| crystal | symmetry | case | theory | formation energy [eV per atom] |
|---|---|---|---|---|
| Y2Co2I | R-3m | - | DFT-r2SCAN | -0.6 |
| PbThF6 | P21/m | - | r2SCAN+rVV10 | -3.8 |
| ordered Cs₀.₅Na₁.₅O | C2/m | - | DFT-r2SCAN | -1.2 |
| NbICl | F-43m | - | HSE06+D3 | -0.9 |
| La₅Si₃ | I4/mcm | - | DFT-PBE | -0.6 |
| LiSrBi | Pnma | - | r2SCAN+rVV10 | -1.0 |
| Ra2AlNbO6 | Fm-3m | - | DFT-r2SCAN | -3.1 |
| perovskite barium zirconium sulfide | Pnma | - | r2SCAN+rVV10 | -2.2 |
| K₂Cu₉S₆ | C2 | - | DFT-r2SCAN | -0.5 |
| K2Na2Ca3H10 | I4/mmm | - | DFT-r2SCAN | -0.4 |
| PbPtS₂ | P4bm | - | DFT-PBEsol | -0.4 |
| KTl2InCl4 | Imm2 | - | r2SCAN+rVV10 | -1.4 |
| Y₂Ir₂Al | C2/c | - | DFT-r2SCAN | -1.0 |
| YCo6P4 | P-6m2 | no spin | DFT-r2SCAN | -0.7 |
| K₇Bi₉O₂₄ | Pm | spin polarization neglected | DFT-r2SCAN | -1.3 |
| RbAcTiO₄ | P4/nmm | - | DFT-r2SCAN | -3.2 |
| PbCuI3 | C2/m | - | r2SCAN+rVV10 | -0.5 |
| CsPt2Si | R-3m | - | DFT-PBE | -0.4 |
| CdSbBO₅ | C2/c | - | DFT-r2SCAN | -1.8 |
| Ca₂Ir₂Ge | Immm | - | DFT-r2SCAN | -0.6 |
| CaHI | P4/nmm | - | r2SCAN+rVV10 | -1.3 |
| BaZnGe | P6̄m2 | spin polarization neglected | DFT-PBE | -0.5 |
| NiHg | Pm-3m | - | DFT-r2SCAN | 0.2 |
| DyCoSi | Pnma | - | DFT-r2SCAN | -0.7 |
| Mg₂SnSe₄ | Pnma | - | r2SCAN+rVV10 | -1.0 |
| Ag3NbS4 | P-43m | - | r2SCAN+rVV10 | -0.5 |
| TiMo2B6 | R-3m | - | DFT-r2SCAN | -0.6 |
| ReGa₃ | Cmcm | - | DFT-r2SCAN | -0.1 |
| ZrSiS₄ | P1̄ | - | r2SCAN+rVV10 | -1.3 |
| antiperovskite Fe3SnC | Pm-3m | - | DFT-r2SCAN | 0.2 |
| LiSc4Ru3 | P4/mmm | - | DFT-r2SCAN | -0.5 |
| CaTb2Mg2Ni3 | Cm | - | DFT-r2SCAN | -0.2 |